Computed values

r2SCAN run on Al4AuGdGe2 (R-3m, no. 166) finished: colour CIELAB (L*) = 75, colour CIELAB (a*) = -1, colour CIELAB (b*) = -2, colour CIELAB (C*) = 3
r2SCAN run on Ag3GeIn4Sr2 (P-4m2, no. 115) finished: colour CIELAB (L*) = 80, colour CIELAB (a*) = 2, colour CIELAB (b*) = 4, colour CIELAB (C*) = 5
r2SCAN run on MgRh2Zn8 (C2/m, no. 12) finished: colour CIELAB (L*) = 80, colour CIELAB (a*) = 3, colour CIELAB (b*) = 3, colour CIELAB (C*) = 4
r2SCAN run on CoInLa2 (P4/mmm, no. 123) finished: colour CIELAB (L*) = 81, colour CIELAB (a*) = -1, colour CIELAB (b*) = 0.00, colour CIELAB (C*) = 1
r2SCAN run on ordered BaIn0.5Al0.5 (Imm2, no. 44) finished: colour CIELAB (L*) = 75, colour CIELAB (a*) = 1, colour CIELAB (b*) = 3, colour CIELAB (C*) = 3
r2SCAN run on FeGa2MnPt2Ti2 (P-4m2, no. 115) finished: colour CIELAB (L*) = 76, colour CIELAB (a*) = -1, colour CIELAB (b*) = 0.00, colour CIELAB (C*) = 1
r2SCAN run on La2NiPt3Sn4 (P-4m2) finished: colour CIELAB (L*) = 76, colour CIELAB (a*) = -2, colour CIELAB (b*) = 12, colour CIELAB (C*) = 12
r2SCAN+U run on Ba2NbO6Ti (Fm-3m, no. 225) finished: colour CIELAB (L*) = 33, colour CIELAB (a*) = -4, colour CIELAB (b*) = -14, colour CIELAB (C*) = 14
r2SCAN run on BaIn7 (P4/mmm, no. 123) finished: colour CIELAB (L*) = 85, colour CIELAB (a*) = -1, colour CIELAB (b*) = -2, colour CIELAB (C*) = 2
r2SCAN run on barium monosilicide (Pnma, no. 62) finished: colour CIELAB (L*) = 68, colour CIELAB (a*) = 0.00, colour CIELAB (b*) = -7, colour CIELAB (C*) = 7
r2SCAN+rVV10 run on copper gallium telluride (R3m, no. 160) finished: colour CIELAB (L*) = 62, colour CIELAB (a*) = -1, colour CIELAB (b*) = -6, colour CIELAB (C*) = 6
r2SCAN run on InMg3Pd4 (I4/mmm, no. 139) finished: colour CIELAB (L*) = 82, colour CIELAB (a*) = 3, colour CIELAB (b*) = 16, colour CIELAB (C*) = 17
r2SCAN run on La12Ir6Sn (Im-3) finished: colour CIELAB (L*) = 77, colour CIELAB (a*) = 1, colour CIELAB (b*) = 3, colour CIELAB (C*) = 4
r2SCAN run on Ba2In3MgPt4 (P-4m2, no. 115) finished: colour CIELAB (L*) = 80, colour CIELAB (a*) = 0.00, colour CIELAB (b*) = 16, colour CIELAB (C*) = 16
r2SCAN+rVV10 run on BiSr4Te3 (Pm-3m, no. 221) finished: colour CIELAB (L*) = 47, colour CIELAB (a*) = 0.00, colour CIELAB (b*) = -12, colour CIELAB (C*) = 12
r2SCAN run on ordered NiSb1.5As0.5 (Pm, no. 6) finished: colour CIELAB (L*) = 83, colour CIELAB (a*) = -1, colour CIELAB (b*) = 0.00, colour CIELAB (C*) = 1